First-principles data

a proton bound to O at the head-to-tail 90° domain wall on (101) in tetragonal PbTiO3, charge +1, defect at (0, 0.5, 0.5) of the non-polar parent's cell, one defect per 89 Å² of wall by r2SCAN+rVV10 (remark: not checked against measurements; the periodic cell distorts the wall's potential step; uncorrected for its images' field, which can attract the wall; a lower bound) -> maximum cumulative energy rise as the domain wall passes the defect, easier direction 0.132 eV, largest overall uphill energy for the domain wall to get past the defect, harder of the two directions 0.160 eV